Calculated properties

* single Mo adatom on the Al(111) surface alloy with 25 at.% In in the outermost layer: r²SCAN+rVV10 (remark: functionals disagree on its spin; the added element's arrangement is assumed) closest Al separation at the diffusion saddle point (lowest-barrier hop) 2.35 Å, adatom height at the transition state of the easiest hop, relative to the clean surface's outermost atom 0.45 Å, absolute value of the Hirshfeld-projected spin moment on the adatom, easiest-hop TS 1.68 μ_B